| compound | space group | system | theory | remark | result |
|---|---|---|---|---|---|
| oxygen vacancy defect in an amorphous ZrO₂ capacitor with top and bottom TiN(001) electrodes and 5.2 more oxygen atoms per nm² | - | interface #1, 1.9 Å from the electrode's outermost atomic layer, first shell of 1 Ti and 2 Zr, 8.6×10¹³/cm² | LAK | one site in one model; only metastable here; includes a wider rearrangement of the stack; only its sign was checked against measurements | electron injection barrier shift (positive = EWF increase) -0.20 eV |
| amorphous InGaZnO4 of low density (4.75 g/cm³) | - | O atom (bonded to 1 In and 2 Zn; 3.92 Å from the defect) at an O vacancy (charge 0; the missing O was bonded to 2 In and 1 Zn; nearest metals Zn at 1.6 Å, In at 1.9 Å, In at 2.5 Å, Ga at 3.0 Å and Ga at 3.5 Å) | LAK on r2SCAN geometries | such values missed their lab check; a learned potential made the glass | ¹⁷O quadrupole coupling constant (C_Q) 4.92 MHz |
| gas-phase dissociative ionization e⁻ + ZrCpCl → ZrCl⁺ + Cp + 2 e⁻ | - | - | ωB97M-V//ωB97X-D3(BJ) | not checked against measurements | Eth (thermochemical, 0 K) 11.50 eV |
| *MoCl₅ → *MoCl₄ + *Cl on C₂H₅*-precovered Mo(110), 3.6 C₂H₅* nm⁻² | - | simulation cell of 1.12 nm² in the surface plane | optB88-vdW//rev-vdW-DF2 | the same calculation in rev-vdW-DF2 missed its lab check on clean surfaces' barriers; only an estimate, as no saddle converged; further bonds break past the saddle | transition-state level on the energy profile, with the gas-phase reactant as zero -5.65 eV |
| monoclinic HfO2 | P21/c | interstitial H next to interstitial H, charge +1, spin 1/2, about C1 symmetry, nucleus: Hf with 7 O at 2.06 to 2.25 Å, 3.2 Å from the atom with the most spin | PBEsol on HSE06 geometries | hardly checked against measurements for such a metal; this charge is never the stable one; the orbital term is left out, and may be large; the isotropic part lacks core polarization | isotropic hyperfine coupling constant of ¹⁷⁷Hf -10.2 MHz; dipolar ¹⁷⁷Hf hyperfine coupling constant T (A∥ = a_iso + 2T) 4.97 MHz |
| diamond cubic elemental silicon | - | Ga_Si–In_Si pair, global-minimum configuration found for each charge state | HSE06 hybrid DFT | - | relaxation volume in charge state -1 with the Fermi level at the valence band maximum 15.0 Å³; trace of the relaxation volume tensor for q = -1, EF at the CBM 17.8 Å³; biaxial strain coefficient of the formation energy ((001) plane, tensile strain positive) in charge state -1, Fermi energy at the valence-band maximum -115 meV/%; strain derivative of the defect formation energy for uniaxial stress along [110] (tensile strain positive), charge state -1, EF at the VBM, minimum over defect orientations -81 meV/%; formation energy change per unit tensile strain under [110] uniaxial stress, highest value over orientations, q = -1, EF at the valence band maximum -26 meV/% |
| Ta in place of one W atom in the top plane of the W(110) surface | - | - | r2SCAN+rVV10 on rescaled rev-vdW-DF2 geometries | the same calculation in rev-vdW-DF2 missed its lab check on pure metals | formation energy of substitutional Ta on the W site (referenced to the elemental solids) -0.72 eV; ΔE_seg (this site minus the equivalent site at 4.4 Å depth) -0.19 eV |
| pseudomorphic Zn/Rh(100) | - | 2 atomic layers | r2SCAN+rVV10 | - | workfunction 4.43 eV; minimum first-layer–substrate Rh distance 2.60 Å; average Bader charge of the first-layer atoms 0.23 e; abs(μ_spin) per atom (Hirshfeld, top layer) 0.00 μB |
| the reaction Ru(dmbd)(CO)3* → Ru(CH3C(CH)C(CH2)CH3)(CO)3* + H* on Ru(0001) precovered with 7.5 O per nm² | - | 1.59 nm² cell, dmbd: 2,3-dimethylbutadiene | rev-vdW-DF2 | this method missed its lab check on clean surfaces' barriers | transition-state level on the energy profile, with the gas-phase reactant as zero -1.44 eV |
| Zr₄Al₃ | P6/mmm, hexagonal | point defect Vac_Al | r2SCAN + transition-state theory with r2SCAN vibrations | this method missed its lab check on diffusion in compounds | base-10 logarithm of the point-defect diffusivity (cm²/s) at 300 °C for migration within the basal plane -12.4 |
| O* on Rh(110) | - | oxygen coverage of 1.6 nm⁻², most stable position | rev-vdW-DF2 | - | vertical position of O above the clean surface's outermost atoms 1.34 Å; d_min(O–Rh) 1.88 Å; atoms-in-molecules (AIM) charge of oxygen -0.70 e |
| single gas-phase pair of neutral Ne and Re atoms | - | lowest-energy electronic solution found, vs. two non-interacting atoms | scalar-relativistic LDA | not checked against measurements; lacks spin-orbit coupling, which matters here | two-body interaction energy at 1.5 Å separation 8.644 eV; two-body interaction energy at 1.6 Å separation 5.966 eV; two-body interaction energy at 1.8 Å separation 2.775 eV; two-body interaction energy at 2 Å separation 1.310 eV; two-body interaction energy at 2.2 Å separation 0.641 eV; two-body interaction energy at 2.4 Å separation 0.307 eV |